crystal & space group & case & theory & remark & result & lab value \\
\hline
YAu2Al & No. 225 & with the lattice vectors of ZrAu2Al & r2SCAN+rVV10 & - & computed band gap Eg 0.0 eV & - \\
Na4H4TeS3 & No. 1 & - & optB86b-vdW & - & computed band gap Eg 0.8 eV & - \\
Au8SnSi & No. 111 & - & r2SCAN+D3(BJ) & - & electronic DOS in a window of about ±0.4 eV centered on the Fermi energy 0.169 states/eV per atom & - \\
AlBr2 & No. 12 & with the lattice vectors of GaBr2 & PBEsol+D4 & doubtful: it relaxed to a cell whose proportions differ from the given one's by over 8%; without LO-TO splitting & top zone-centre optical mode 472 cm⁻¹ & - \\
LuWN3 & No. 11 & - & PET-MAD-S 1.6 (machine-learned potential) & - & formation energy -1.2 eV/atom & - \\
PbCdS2 & No. 38 & - & r2SCAN+rVV10 & - & lowest optical-branch frequency at the BZ center (negative for an imaginary mode) -28.13 cm⁻¹ & - \\
AuAlSe2 & No. 49 & - & PET-OMat-S+D3(BJ) (machine-learned potential) & - & B0 26 GPa & - \\
Na2HgBr2I2 & No. 1 & - & DFT-PBEsol & - & B0 7 GPa & - \\
GaAlAsSb & P3m1 & -2.4% biaxial strain in the (0001) plane & DFT-HSE06 & - & computed minimum vertical band gap 1.057 eV & - \\
27R-SiC & - & under biaxial strain of -0.8% in the (0001) plane & DFT-HSE06 & - & computed band gap Eg 2.9 eV & unstrained SiC (α, P63mc): band gap 2.9 eV (indirect, approximate) \\
Pb3Sn2S5 & Immm & - & DFT-r2SCAN & - & lattice constant a 4.178 Å; length of lattice vector b 5.917 Å; c lattice constant 20.91 Å; density 6.549 g/cm^3; mean distance to the closest neighbouring atom 2.927 Å & - \\
AlBP2 & No. 31 & under uniaxial strain of +2.4% in the [001] direction, other dimensions fixed & DFT (LDA) & - & computed band gap Eg 0.4 eV & - \\
HfSi & No. 63 & - & DFT-PBEsol & - & electronic DOS in a window of about ±0.2 eV centered on the Fermi energy 0.254 states/eV per atom; avg. Fermi velocity vF 5.408 10⁵ m/s; intraband plasma frequency ωp (isotropic average) 3.860 eV; (ρλ)_avg over directions 22.41 10⁻¹⁶ Ω m² & - \\
Cu2ZnI4 & No. 121 & - & GFN1-xTB (tight binding) & without LO-TO splitting & top zone-centre optical mode 188 cm⁻¹ & - \\
Mg3Cd2ZnSe6 & P3m1 & - & DFT-PBEsol & - & formation energy -0.9 eV/atom & - \\
MoGaSb & No. 107 & - & PET-OMAD-S (machine-learned potential) & - & formation energy -0.1 eV/atom & - \\
Pb7S2SeTe4 & R3m & - & r2SCANh & - & computed minimum vertical band gap 1.125 eV & - \\
CrAg5 & No. 65 & - & DFT-r2SCAN & - & net magnetic moment μ 0.7 Bohr magnetons per atom & - \\
Cd2Pb2AsP2Sb & No. 5 & - & PET-MAD-S 1.6 (machine-learned potential) & without LO-TO splitting & top zone-centre optical mode 274 cm⁻¹ & - \\
LaRhTe & No. 216 & - & DFT-r2SCAN & - & conduction-band effective mass 0.37 m_0 & - \\
Sc2O3 & No. 167 & - & BLYP & doubtful: it includes the strain energy of another functional's geometry & formation energy -3.8 eV/atom & Sc2O3 (Ia-3): formation enthalpy -1908.7 kJ/mol (298 K) \\
NaBaAgSnS4 & No. 82 & 3 GPa & DFT-r2SCAN & without LO-TO splitting & top zone-centre optical mode 367 cm⁻¹ & - \\
YMgNS & No. 166 & - & DFT (LDA) & - & conduction-band effective mass 0.55 m_0 & - \\
Ba2H3Br & No. 164 & under +1.5% shear between [11-20] and [1-100] & DFT-r2SCAN & - & ΔE vs. the undeformed cell 0.323 meV per atom; tangential stress 0.316 GPa & - \\